Calculated properties

According to r2SCAN meta-GGA, ZrTe2O8 (P2) (temperature: 700, phases: crystal) has a V_cryst (AIMD, 700 K) of 13.10 Å³ per atom.